## Y3Se3S in I4132, #214, compare: mixture
RPBE results
volume in RPBE: 27.20 Å³ per atom
formation energy in RPBE: -1.858 eV per atom

## CaPd4Te2 in P42/mnm, compare: mixture
RPBE results
volume in RPBE: 20.87 Å³ per atom
formation energy in RPBE: -0.599 eV per atom

## Fe3NiAs4 in Pm, #6, compare: elements
RPBE results
volume in RPBE: 14.13 Å³ per atom
formation energy in RPBE: -0.138 eV per atom
largest moment on an atom in RPBE: 1.45 μB

## Sc2O in I41/amd, #141, compare: mixture
RPBE results
volume in RPBE: 16.17 Å³ per atom
formation energy in RPBE: -1.835 eV per atom

## Rb2Mn3Te4 in Ibam, #72, compare: mixture
RPBE results
volume in RPBE: 36.34 Å³ per atom
formation energy in RPBE: -0.657 eV per atom
largest moment on an atom in RPBE: 4.19 μB

## TmPtGe2 in Immm, compare: mixture
RPBE results
remark: 4f levels left out
volume in RPBE: 19.79 Å³ per atom
formation energy in RPBE: -0.788 eV per atom

## Ti6N5 in C2/m, #12, compare: elements
RPBE results
volume in RPBE: 10.64 Å³ per atom
formation energy in RPBE: -1.482 eV per atom

## Gd2GaSbO7 in Imma, #74, compare: mixture
RPBE results
volume in RPBE: 13.03 Å³ per atom
formation energy in RPBE: -2.310 eV per atom
largest moment on an atom in RPBE: 6.80 μB